DFT results

an O vacancy with added H near the interface of amorphous SiO2 on amorphous InGaZnO4 (model 2), 3.4 Å into the amorphous InGaZnO4 from interface 2 by HSE06 (remark: one site in one model; includes a wider rearrangement of the stack; a lower structure may be missing; the passivant doesn't stay bonded at the defect; its depth differs with its charge; not checked against measurements) => binding energy (positive if bound) relative to interstitial H 5.0 Å into the amorphous InGaZnO4 (Fermi level at the VBM of amorphous InGaZnO4) 0.36 eV